First-principles data

[r²SCAN] Ti diffusion along the coincidence interface of Ir(111) with Ti-terminated TiN(111), matched at 16:13 surface cells, rotated by 13.9°, TiN strained by 0.8% and 0.8% (remark: this method missed its lab check; an idealized interface; metastable, as the host can rebuild around the defect): migration barrier of the pair of substitutional Ti and a vacancy on Ir sites (along [-101]) = 2.67 eV, migration barrier of the pair of substitutional Ti and a vacancy on Ir sites (along [1-21]) = 2.67 eV